First-principles data

At the LAK on r2SCAN geometries level, an O atom (bonded to 1 In and 2 Ga; 2.51 Å from the defect) at an O vacancy holding one H (charge -1; as H on metal; the missing O was bonded to 2 In, 1 Ga and 1 Zn; nearest metals Zn at 1.8 Å, In at 1.8 Å, Ga at 1.9 Å, In at 2.7 Å and Ga at 3.3 Å) in amorphous InGaZnO₄ quenched at 270 K/ps (remark: such values missed their lab check; a learned potential made the glass; it may ionize in a larger cell; metals trap two of the electrons, and in HSE06 such forms are almost never as stable as charge +1; includes a lasting rearrangement of the glass; the sign means little, as η is near 1) shows a quadrupole coupling C_Q of ¹⁷O of -4.53 MHz.
At the PBEsol on rescaled r2SCAN geometries level, a substrate-free layer, 0.7 nm thick, parallel to the (101̄0) plane of ruthenium metal (space group P6₃/mmc) (6 atomic layers thick, both surfaces Ru-terminated and cut 0.78 Å above the subsurface layer, ordered F overlayer of 8.7 atoms nm⁻² on top, T = 300 K, current in the [0001] direction) (remark: not checked against measurements; functionals differ widely on its moments) shows a ballistic conductance per width of 8.77 G₀/nm, a ballistic conductance per cross-sectional area of 0.971 ×10¹⁵ S/m², a ratio to the bulk's ballistic conductance per area of 0.573, a ratio to the bulk's conductivity (at the same constant relaxation time) of 0.234, a share of the ballistic conductance in the majority spin channel of 52 % and a ratio to the clean film's ballistic conductance (along the same crystal direction) of 0.673.